Simulation summary

Q: What does r²SCAN give for grain-boundary H in fcc Cu, S11 (113)[1-10] symmetric tilt boundary (area per solute atom of 0.85 nm²) (remark: not checked against measurements)?
A: The bulk-to-free-surface segregation energy of an interstitial solute in Cu, solute left as cleaved (negative ⇒ segregation favoured) is -0.78 eV.

Q: What does ωB97X-D3(BJ) give for gaseous SbCl3(PH3)⁺ (doublet, in loosely held pieces, cation of: trichloro(phosphine)antimony) (remark: DFT may falsely share the charge between the ion's pieces)?
A: The smallest Sb–Cl separation is 2.294 angstrom and the internuclear separation R(Sb–P) is 3.822 angstrom.